Simulation summary

Q: What does scattering in proportion to the density of states in r2SCAN give for Lu3Au3Sb4 (space group I-43d, No. 220) (temperature: 600, doping: 19)?
A: The n-type Seebeck coefficient S (10¹⁹ cm⁻³, 600 K, DOS-proportional scattering) is -317 uV/K and the thermopower at 600 K for 10¹⁹ cm⁻³ hole doping with a scattering rate proportional to the density of states is 490 uV/K.

Task: estimate the Boltzmann transport with scattering in proportion to the density of states (r2SCAN's bands fitted to HSE06's, with spin-orbit coupling) result for ZnGeAsP (space group I212121, No. 24) (temperature: 600, bands: hse06, doping: 19).
Answer: n-type Seebeck coefficient S (10¹⁹ cm⁻³, 600 K, DOS-proportional scattering) -243 uV/K and thermopower at 600 K for 10¹⁹ cm⁻³ hole doping with a scattering rate proportional to the density of states 274 uV/K

Q: What does Boltzmann transport with scattering in proportion to the density of states (r2SCAN's bands fitted to HSE06's, with spin-orbit coupling) give for Rb2Te3 (space group Pnma, No. 62) (temperature: 600, bands: hse06, doping: 19)?
A: The n-type Seebeck coefficient S (10¹⁹ cm⁻³, 600 K, DOS-proportional scattering) is -377 uV/K and the thermopower at 600 K for 10¹⁹ cm⁻³ hole doping with a scattering rate proportional to the density of states is 461 uV/K.

Q: What does Boltzmann transport with scattering in proportion to the density of states (r2SCAN's bands fitted to HSE06's, with spin-orbit coupling) give for Ga4SnSb2Te (space group I-42m, No. 121) (temperature: 600, bands: hse06, doping: 19)?
A: The n-type Seebeck coefficient S (10¹⁹ cm⁻³, 600 K, DOS-proportional scattering) is -18 uV/K and the thermopower at 600 K for 10¹⁹ cm⁻³ hole doping with a scattering rate proportional to the density of states is 238 uV/K.

Q: What does Boltzmann transport with scattering in proportion to the density of states (r2SCAN's bands fitted to HSE06's, with spin-orbit coupling) give for half-Heusler ScNiSb (space group F-43m, No. 216) (temperature: 600, bands: hse06, doping: 19)?
A: The n-type Seebeck coefficient S (10¹⁹ cm⁻³, 600 K, DOS-proportional scattering) is -127 uV/K and the thermopower at 600 K for 10¹⁹ cm⁻³ hole doping with a scattering rate proportional to the density of states is 270 uV/K.

Q: What does Boltzmann transport with scattering in proportion to the density of states (r2SCAN's bands fitted to HSE06's, with spin-orbit coupling) give for Ba4VN4 (space group P-1, No. 2) (temperature: 600, bands: hse06, doping: 19)?
A: The n-type Seebeck coefficient S (10¹⁹ cm⁻³, 600 K, DOS-proportional scattering) is -303 uV/K and the thermopower at 600 K for 10¹⁹ cm⁻³ hole doping with a scattering rate proportional to the density of states is 275 uV/K.

Q: What does Boltzmann transport with scattering in proportion to the density of states (r2SCAN's bands fitted to HSE06's, with spin-orbit coupling) give for ordered SnTe0.25S0.75 (space group Pm, No. 6) (temperature: 600, bands: hse06, doping: 19)?
A: The n-type Seebeck coefficient S (10¹⁹ cm⁻³, 600 K, DOS-proportional scattering) is -318 uV/K and the thermopower at 600 K for 10¹⁹ cm⁻³ hole doping with a scattering rate proportional to the density of states is 313 uV/K.

Q: What does Boltzmann transport with scattering in proportion to the density of states (r2SCAN's bands fitted to HSE06's, with spin-orbit coupling) give for SiTeS (space group P21/c, No. 14) (temperature: 600, bands: hse06, doping: 19)?
A: The n-type Seebeck coefficient S (10¹⁹ cm⁻³, 600 K, DOS-proportional scattering) is -416 uV/K and the thermopower at 600 K for 10¹⁹ cm⁻³ hole doping with a scattering rate proportional to the density of states is 529 uV/K.

Q: What does Boltzmann transport with scattering in proportion to the density of states (r2SCAN's bands fitted to HSE06's, with spin-orbit coupling) give for InSbSe (space group Pnma, No. 62) (temperature: 600, bands: hse06, doping: 19)?
A: The n-type Seebeck coefficient S (10¹⁹ cm⁻³, 600 K, DOS-proportional scattering) is -305 uV/K and the thermopower at 600 K for 10¹⁹ cm⁻³ hole doping with a scattering rate proportional to the density of states is 321 uV/K.

Task: estimate the Boltzmann transport with scattering in proportion to the density of states (r2SCAN's bands fitted to HSE06's, with spin-orbit coupling) result for Na2ZnPtO4 (space group P2/c) (temperature: 600, bands: hse06, doping: 19).
Answer: n-type Seebeck coefficient S (10¹⁹ cm⁻³, 600 K, DOS-proportional scattering) -442 uV/K and thermopower at 600 K for 10¹⁹ cm⁻³ hole doping with a scattering rate proportional to the density of states 488 uV/K

Task: estimate the Boltzmann transport with scattering in proportion to the density of states (r2SCAN's bands fitted to HSE06's, with spin-orbit coupling) result for Al2GeTe (space group I-42d) (temperature: 600, bands: hse06, doping: 19).
Answer: n-type Seebeck coefficient S (10¹⁹ cm⁻³, 600 K, DOS-proportional scattering) -313 uV/K and thermopower at 600 K for 10¹⁹ cm⁻³ hole doping with a scattering rate proportional to the density of states 243 uV/K